Computed values

## am-SiO₂ with a surface OH concentration of 4.1 per nm², C atom (in C5H13O2Si; bonded to 3 H and C) of the adsorbed product of the step O-H* + Si(nPr)(OMe)3 → O-Si(nPr)(OMe)2* + MeOH, adsorbed at a surface density of 0.69 × 10¹⁴ per cm²
r2SCAN ΔSCF on r2SCAN+rVV10 geometries results
remark: its lab check passed, but had no case like this; one small patch, and a learned potential made the glass; the surface is metastable, as it has a lower form; the product may have lower forms
core-level C 1s binding energy (from the vacuum level of the adsorbate-free surface, calibrated to one measured line): 290.69 eV